{"compound": "amorphous oxide of In and Zn in the atomic ratio 1:3", "system": "O atom (neighbours Zn at 1.97 Å (which has 4 O), Zn at 1.99 Å (4 O), Zn at 2.00 Å (4 O), Zn at 2.06 Å (4 O); 2.39 Å from the defect) at interstitial H (charge 0; as H on metal; nearest metals Zn at 1.7 Å, Zn at 2.0 Å, Zn at 2.0 Å, Zn at 2.7 Å and Zn at 3.1 Å)", "method": "LAK on r2SCAN geometries", "remark": "a learned potential made the glass; the structure isn't a minimum in HSE06; this form is never the stable one in HSE06", "¹⁷O isotropic hyperfine coupling constant [MHz]": -42.3, "¹⁷O hyperfine principal value (smallest in magnitude) [MHz]": -28.3, "¹⁷O hyperfine principal value (intermediate in magnitude) [MHz]": -28.7, "principal value of A(¹⁷O) with the largest magnitude [MHz]": -69.8}
{"compound": "isolated system of one neutral cobalt atom and one neutral bromine atom", "system": "lowest-energy spin-unrestricted solution found", "method": "scalar-relativistic LDA", "remark": "unlike r2SCAN's", "net number of unpaired spins at a separation of 1 Å": 0.00}
{"compound": "elementary step Co(cyclo[CCHCHCHCH])* → Co* + cyclo[CCHCHCHCH]* over CoAl(110) with mixed Al/Co termination", "method": "harmonic transition-state theory on r2SCAN+rVV10//rev-vdW-DF2", "remark": "the same calculation in rev-vdW-DF2 missed its lab check on barriers; the energy of spin polarization is rev-vdW-DF2's; the saddle has no imaginary mode on a rigid slab; may be too high, as its change with spin is borrowed; the slab's lower magnetic state isn't used", "log₁₀ of the forward rate constant kf (s⁻¹) at 200 °C": 1.8, "log₁₀ of the forward rate constant kf (s⁻¹) at 300 °C": 3.8, "log₁₀ of the forward rate constant kf (s⁻¹) at 400 °C": 5.2}
{"compound": "an O vacancy near the interface of amorphous HfO2 on amorphous Al2O3", "system": "0.1 Å into the amorphous Al2O3 from interface 1, total charge +1, reaction: H in the O vacancy → the vacancy + H on a nearby anion", "method": "HSE06 + transition-state theory with a kT/h prefactor", "remark": "one path at one site in one model; not checked against measurements", "log10 of the ZPE-corrected forward rate constant in s⁻¹ at 125 °C": -17.1, "log10 of the ZPE-corrected forward rate constant in s⁻¹ at 400 °C": -4.6, "common logarithm of the zero-point-corrected back-reaction rate in s⁻¹ at 125 °C": 10.9, "common logarithm of the zero-point-corrected back-reaction rate in s⁻¹ at 400 °C": 12.0}
{"compound": "isolated system of one neutral potassium atom and one neutral ruthenium atom", "system": "lowest state found, a positive value means Ru is the positive end of the dipole", "method": "scalar-relativistic r2SCAN", "permanent dipole moment (PDM) at R = 0.6 Å [D]": -1.28, "permanent dipole moment (PDM) at R = 0.7 Å [D]": -0.90, "permanent dipole moment (PDM) at R = 0.8 Å [D]": -0.35, "permanent dipole moment (PDM) at R = 0.9 Å [D]": 0.81, "permanent dipole moment (PDM) at R = 1 Å [D]": 1.78, "permanent dipole moment (PDM) at R = 1.1 Å [D]": 1.24}
{"compound": "HfO2:Sn (polar orthorhombic, Pca2_1) with Sn on 6.25% of cation sites and 3.12% of O sites vacant, the vacancies uncompensated", "system": "mechanically free, single Hf30Sn2O62 SQS, monodomain, long axis as 1, polarization as 3, sign of P taken from the fluorite reference", "method": "r2SCAN+rVV10", "remark": "not checked against measurements", "piezo coefficient d33 [pm/V]": -1.6, "piezo coefficient d31 [pm/V]": -3.5, "piezo coefficient d32 [pm/V]": -2.8, "piezo coefficient d15 [pm/V]": -3.6, "piezo coefficient d24 [pm/V]": 6.1, "thin-film piezoelectric coefficient d33,f along c, substrate-clamped [pm/V]": -3.43}
{"compound": "alpha-tantalum", "system": "diffusion of Ta-site Si via Ta vacancies, path: the lowest for long-range travel", "method": "RPBE", "remark": "a rival form or path lies close; the same calculation in PBEsol missed its lab check", "migration volume (positive if pressure raises the barrier) [Å3]": 0.7, "lowest slope of migration energy vs. tensile biaxial strain in the (110) plane among hop orientations [meV/%]": -48, "highest slope of migration energy vs. tensile biaxial strain in the (110) plane among hop orientations [meV/%]": 39, "(∂Em/∂ε)_min over orientations, uniaxial stress along [100], tension positive [meV/%]": -7, "maximum strain derivative of the migration barrier over orientations, uniaxial stress along [100] (tensile strain positive) [meV/%]": 8}
{"compound": "a free-standing (101) film of 8 cation layers cut from polar orthorhombic (Pca21) Hf0.5Zr0.5O2", "system": "polar axis c, Hf and Zr in alternate planes, with 1 × (O replaced by N on the positive face and H⁺ added on the negative face) per 37 Å² cell", "method": "r2SCAN+rVV10", "remark": "not checked against measurements", "average bond length d_avg in cation layer 1 counted from the face on the positive side of the polarization [Å]": 2.047, "average bond length d_avg in cation layer 2 counted from the face on the positive side of the polarization [Å]": 2.128, "average bond length d_avg in cation layer 3 counted from the face on the positive side of the polarization [Å]": 2.150, "average bond length d_avg in cation layer 4 counted from the face on the positive side of the polarization [Å]": 2.138, "average bond length d_avg in cation layer 5 counted from the face on the positive side of the polarization [Å]": 2.140, "average bond length d_avg in cation layer 6 counted from the face on the positive side of the polarization [Å]": 2.139}
{"compound": "the reaction BH3* + Cl* → BH2* + HCl* on Rh(111) precovered with 4.0 Cl per nm²", "system": "1.01 nm² cell", "method": "harmonic transition-state theory on r2SCAN+rVV10//rev-vdW-DF2", "remark": "the same calculation in rev-vdW-DF2 missed its lab check on clean surfaces' barriers; only an estimate, as no saddle converged; the slab's lower magnetic state isn't used", "log10 of the forward rate constant in site⁻¹ s⁻¹ at 200 °C and unit coverages": 1.4, "log10 of the forward rate constant in site⁻¹ s⁻¹ at 300 °C and unit coverages": 3.6, "log10 of the forward rate constant in site⁻¹ s⁻¹ at 400 °C and unit coverages": 5.1}
{"compound": "InGaZnO4", "space_group": "P2/m", "system": "vacancy of In, with its cations ordered, in its lowest form at each charge", "method": "DFT-r2SCAN", "remark": "not checked against measurements", "relaxation volume of the defect with charge -3, electron chemical potential at the VBM [Å3]": -0.2, "defect relaxation volume in charge state -3 at EF = E_CBM [Å3]": -9.7, "slope of defect formation energy vs. (001) biaxial tensile strain, charge state -3, Fermi level at VBM [meV/%]": -59, "linear coefficient of E_f(ε) for uniaxial stress in the [100] direction, ε > 0 in tension, charge state -3, εF at the VBM [meV/%]": -2}
{"compound": "zinc-blende indium phosphide", "system": "interstitial H atom (H_{i}), q = -1", "method": "DFT-HSE06", "remark": "rough, as an atom is too loosely held to be harmonic; rough, as it relaxed to another structure than r2SCAN's; that move may be an artifact of one k-point", "spring constant for stretching between hydrogen and the closest indium atom [eV/Å²]": 1.9, "H–In stretching force constant for the 2nd to 3rd nearest In atoms [eV/Å²]": -0.7, "k_stretch(H–In) for the 4th nearest In [eV/Å²]": -0.7, "radial force constant kr between H and each of its 2 nearest P neighbours [eV/Å²]": 1.3, "k_stretch(H–P) for the 3rd nearest P [eV/Å²]": 1.3, "k_stretch(H–P) for the 4th nearest P [eV/Å²]": 0.8}
{"compound": "Zr at the coincidence interface of Ru(0001) with β-Si3N4(0001)", "system": "most stable interstitial site, one solute atom per 1.58 nm², matched at 25:3 surface cells, rotated by 30°, Si3N4 strained by 2.6% and 2.6%", "method": "DFT-r2SCAN", "remark": "not checked against measurements; an idealized interface, with no sites tried inside the Si3N4", "solute segregation energy, referenced to a substitutional site in bulk Ru (negative values favour segregation) [eV]": -2.42}
{"compound": "beta-silicon nitride", "space_group": "P63/m", "system": "Ir substitutional on Si (IrSi), spin-polarized, total moment 1 μB at charge state -4 and 0 μB at charge state -5", "method": "DFT-HSE06", "remark": "an unsure charge correction; such values missed their lab check", "emission linewidth at 0 K for hole capture by the -5 charge state [eV]": 0.51}
{"compound": "TiI4* dissociation to TiI3* and I* on C54-phase TiSi2(131) with mixed Si/Ti termination (indexed with a < b < c)", "method": "optB88-vdW//rev-vdW-DF2", "remark": "this method puts whole depositions too far uphill", "reaction energy for separately adsorbed reactants and products [eV]": -0.66}
{"compound": "Cu(acac)2 adsorbed on Cu(111)", "system": "acac: acetylacetonate", "method": "RPBE//rev-vdW-DF2", "remark": "the same calculation in rev-vdW-DF2 missed its lab check", "energy of adsorption (negative = exothermic) [eV]": 0.94, "E_form using solid Cu and CH4, H2O and H2 gases as references [eV]": 14.35}
{"compound": "Ga-P cleavage by aqueous acetic acid in a Ga(OH)2(H2O)-PH2 cluster representing GaP", "system": "3 additional explicit waters, etchant concentration 1 mol/L, via initial coordination of the entering group to the metal", "method": "ωB97M-V/SMD//B3LYP-D4", "remark": "this method missed its lab check; the metal has fewer neighbors than in many solids, so may react far more easily than its film; the metal may hold too few waters; ωB97M-V's barriers on metals are below measured ones", "contribution of the gas-phase electronic energy to Δ‡G at T = 25 °C [kJ/mol]": 96.0, "continuum solvation component of the Gibbs free energy barrier at 25 °C [kJ/mol]": -14.2, "ΔZPE term of the free-energy barrier ΔG‡ at 25 °C [kJ/mol]": -11.9, "thermal enthalpy correction to ΔG‡ (excluding ZPE) at 25 °C [kJ/mol]": -2.9, "entropic contribution (−TΔS‡) to the Gibbs free energy of activation at 25 °C [kJ/mol]": 6.7}